Compound, Symmetry, System, experiment, Method, Remark, Ionization potential (IP) [eV]
ordered Sn0.5Ge0.5Se, Pmc21, "nanosheet, 1-layer", -, HSE06@PBE, doubtful, 4.98
wurtzite ZnTe, -, "(10-10) facet, t_film = 3.8 Å", ZnTe (phase not stated): ionisation energy = 5.76 eV (photothreshold), DFT (PBE), -, 5.42
Bi1 Sb3 Te6, Cm, "nanosheet, 3 ML", -, PBE+D3, doubtful, 4.65
beta-Si3N4, P63/m, "(0001) facet, t_film = 7.3 Å", -, PW91, -, 5.83